When PtNiSi (space group F-43m) is calculated with r2SCAN meta-GGA, the DOS within ~0.2 eV of E$_F$ is 0.569 states/eV per atom and the average Fermi velocity is 7.143 10⁵ m/s. When PtCo2Pd5 (space group Pm) is calculated with DFT (PBEsol), the DOS within ~0.2 eV of E$_F$ is 1.079 states/eV per atom, the spin polarisation near the Fermi level is -55.19 % and the largest local spin magnetic moment μ$_{spin}$ is 2.034 μB.